crystal & space group & case & functional & remark & substitution energy E$_{sub}$ [eV] \\
\hline
La2Au4AgGa3 & C222 & In substituting for Au (site 2 of 3), 1 in 12 & MACE-MPA-0 (machine-learned potential) & - & 0.4 \\
monoclinic Bi$_{3}$InSe$_{6}$ (bismuth indium selenide) & Cm & point defect $\mathrm{Si_{Bi}}$ (site 1 of 3), site fraction 1/9 & r2SCAN-L & doubtful: it includes the strain energy of another functional's geometry & 0.9 \\
cubic Cu$_{3}$BiO$_{4}$ (copper bismuth oxide) & Pm$\bar{3}$n & point defect $\mathrm{Cl_{O}}$, site fraction 1/16 & HSE06 & doubtful: it includes the strain energy of another functional's geometry & 1.0 \\
cubic VRu$_{2}$Ga intermetallic & Fm$\bar{3}$m & point defect $\mathrm{Fe_{Ru}}$, site fraction 1/16 & PBEsol & - & 0.4 \\
Ca5Ge3 & I4/mcm & Pb substituting for Ge (8-fold site), 1 in 12 & rSCAN & doubtful: it includes the strain energy of another functional's geometry & -0.2 \\
rhombohedral Li$_{2}$OsCl$_{6}$ (lithium osmium chloride) & R$\bar{3}$ & point defect $\mathrm{Ta_{Os}}$, site fraction 1/4 & PET-OMat-S (machine-learned potential) & doubtful: it includes the strain energy of another functional's geometry & -4.8 \\
hexagonal YCu$_{3}$Ga$_{2}$ intermetallic & P6/mmm & point defect $\mathrm{Al_{Ga}}$, site fraction 1/12 & PET-OMAD-S (machine-learned potential) & - & 0.0 \\
tetragonal Mg$_{3}$Sc$_{12}$Zr intermetallic & P4/mmm & point defect $\mathrm{La_{Sc}}$ (site 2 of 5), site fraction 1/24 & HSE06 & doubtful: it includes the strain energy of another functional's geometry & 0.5 \\